Computed values

formula & system & functional & remark & log10 of the first-order rate constant for reaction of the adsorbed species, in s⁻¹, at 250 °C \\
\hline
a-SiO$_{2}$ with a surface OH coverage of 4.1 per nm² & reaction O-[C4H12NSi]* + Hf(MeCp)2Me2 → O-Hf(MeCp)2Me* + [C4H12NSi]Me (Hf(MeCp)2Me2 = dimethylbis(methylcyclopentadienyl)hafnium) at a full inhibitor layer of bis(dimethylamino)dimethylsilane (bound by SiMe2(NMe2)2 + H* → SiC4H12N* + C2H7N; 2.1 per nm²), less one molecule per cell,, 1.45 nm² supercell, gas pressure 10 Pa & transition-state theory on HSE06-D3(BJ)//r²SCAN+rVV10 & not checked against measurements; a higher saddle may lie on the way; from a constrained structure, not a true saddle; one patch of a glass that a learned potential made; the reference layer relaxed to a lower form; the slab has a lower form; the true top may be higher; with estimated vibrations & -16.4 \\